With HSE06 on r²SCAN+rVV10 geometries, we obtain for a freestanding ZrO2 membrane with (001) faces and 6 cation layers, derived from the polar oIII polymorph (Pca2_1) (after in-plane cell relaxation, using pre-relaxation areas, no surface passivation, c as polar axis, P+ and P− faces as cut) (remark: not checked against measurements; the film left that phase as it relaxed, and what it became depends on the search) a surface excess energy per unit area relative to the parent crystal, averaged over both sides of 0.761 J m⁻², an energy measured from that of the bulk P21/c monoclinic structure of 273.9 meV per cation and a vacuum level (VL) offset of the +P face with respect to the −P face of 0.01 eV.

With r²SCAN+rVV10, we obtain for a freestanding HfO2 membrane with (111) faces and 5 cation layers, derived from the polar oIII polymorph (Pca2_1) (polar axis along c, 1×2 cell, F⁻ adsorption on the positive face and F-for-O substitution on the negative face, 1 of each per 90 Å² cell) (remark: not checked against measurements; includes the effect of the field from its faces' net charge) a slab excess energy over the bulk crystal and isolated HF and H2O at 0 K, divided by the combined area of both faces of 1.401 J m⁻², a relative energy ΔE with the bulk m-phase (P21/c) and isolated HF and H2O at 0 K as reference states of 437.6 meV per cation and a reaction energy per pair of surface charges added to the bare film, consuming HF and releasing H2O (negative = favorable) of -4.060 eV.

With r²SCAN on r²SCAN+rVV10 geometries, we obtain for a freestanding Hf0.5Zr0.5O2 membrane with (011) faces and 8 cation layers, derived from the polar oIII polymorph (Pca2_1) (polar c axis, layer-by-layer Hf/Zr ordering, 1 adsorbed HF per face per 37 Å² surface unit cell) (remark: not checked against measurements; includes the effect of the field from its faces' net charge; it may have no barrier to the lower form; only metastable) a surface excess energy per unit area relative to the parent crystal and gaseous HF at 0 K, averaged over both sides of 0.690 J m⁻² and an energy with respect to the bulk monoclinic (P21/c) phase and isolated HF at 0 K of 256.3 meV per cation.